{"compound": "AuSiP", "space_group": "R3m", "method": "r2SCAN meta-GGA", "electronic permittivity by r2SCAN": 12.51}
{"compound": "BiThI", "space_group": "P4/nmm", "method": "r2SCAN+rVV10", "formation energy [eV per atom]": -0.61}